First-principles data

According to DFT-PBEsol, InGa3Al6As6Sb4 [C2] has a mixing enthalpy with respect to I-4m2 Ga₂Al₃As₃Sb₂ and I-4m2 In₂Al₃As₃Sb₂ of 0.644 meV per atom and a hole conductivity effective mass (directional harmonic mean) of 0.135 m₀.